r2SCAN run on ZrNiBi (F4̄3m, cubic) finished: ΔE_f = -0.37 eV per atom
band alignment in G0W0 (on r2SCAN's bands) run on HgZn₄SeS₄(1 3 2) surface (I4̄, tetragonal) finished: ionisation potential of the most stable crystal face from one-shot GW = 7.06 eV, EA (G0W0) = 4.42 eV
r2SCAN run on Ti₇V₂B₆C₅ (Cmmm, orthorhombic) finished: net magnetization = 0.00 μB per atom
r2SCAN run on K₃Ir₆Ge₅Si (Imm2, orthorhombic) finished: compression modulus = 60 GPa
r2SCAN run on SrCa₂SnTe₄(1 0 0) surface (I4/mmm, tetragonal) finished: IP = 4.16 eV
r2SCAN run on Mg₈Ag₇Bi (P4/mmm, tetragonal) finished: ΔE_f = -0.19 eV per atom
r2SCAN+rVV10 run on ordered Hg₀.₇₅Zn₀.₂₅F (P2₁/c, monoclinic) finished: mass density = 9.58 g/cm^3, signed distance to the hull of all other phases (positive above) = 26 meV/atom, cohesive energy per atom = 2.58 eV per atom
r2SCAN run on TlZr₄O₂N₃(0001) surface (R3̄m, rhombohedral) finished: specific surface energy = 0.13 J m⁻²
r2SCAN+rVV10 run on Ca₃Mg₂RuO₃ (P4/nmm, tetragonal) finished: V/N = 14.6 Å^3/atom
r2SCAN run on YAgTe2 (P-421m) finished: mass density = 6.27 g/cm^3, signed distance to the hull of all other phases (positive above) = 5 meV/atom, cohesive energy per atom = 3.98 eV per atom [expt.: density = 6.45 g/cm³ (tetragonal, AgGdTe2 type, X-ray)]
r2SCAN run on Sc₂Fe₂RuAl (Cmcm, orthorhombic) finished: ΔE_f = -0.41 eV per atom
r2SCAN+rVV10 run on Zn₄Sb₂Te₃(1 0 0) surface (P4̄m2, tetragonal) finished: specific surface energy = 0.41 J m⁻²
r2SCAN+rVV10 run on Ba₂LaCu₂Si₂ (R3̄m, rhombohedral) finished: theoretical bandgap = 0.00 eV
r2SCAN run on KBTeO₅ (Pna2₁, orthorhombic) finished: net magnetization = 0.00 μB per atom
r2SCAN run on Co4Ru2OsGa5 (P4/mmm) finished: largest local moment = 0.80 μB, magnetization = 0.00 T, abs((N_↑ − N_↓)/(N_↑ + N_↓)) at E_F = 0.00 %, lowest energy among non-FM spin configurations, referenced to FM = -30 meV per magnetic atom
HSE06, as a correction to r2SCAN+rVV10 run on CuCrO₄(0 2 1) surface (Pnma, orthorhombic) finished: E_vac − E_VBM (HSE06) = 8.51 eV, electron affinity χ of the lowest-energy surface calculated with HSE06 = 5.64 eV
r2SCAN run on Nd₂AgHg₃ (Fmmm, orthorhombic), point defect Va(Hg)⁰, Hg-rich finished: defect formation energy = 1.49 eV
HSE06 run on Bi₂TiO₅ (P1, triclinic) finished: theoretical bandgap = 3.89 eV
r2SCAN run on YPt5Si (P4/mmm) finished: net magnetization = 0.00 μB per atom
r2SCAN run on Pt₂Ga₃ (P3̄m1, trigonal) finished: mass density = 12.17 g/cm^3, signed distance to the hull of all other phases (positive above) = 20 meV/atom, cohesive energy per atom = 4.62 eV per atom, N(E_F) = 0.25 per eV per atom
r2SCAN run on Sc₂ZrRe₅(404̄1) surface (R3̄m, rhombohedral) finished: specific surface energy = 2.81 J m⁻²
r2SCAN run on Cu₂₈SiO₄(1 0 0) surface (P4̄3m, cubic) finished: specific surface energy = 1.20 J m⁻²
r2SCAN run on CaSi₂S₅(0 1 0) surface (Cmce, orthorhombic) finished: specific surface energy = 0.19 J m⁻²
HSE06 run on Li3PS4 (Pmn21) finished: theoretical bandgap = 3.95 eV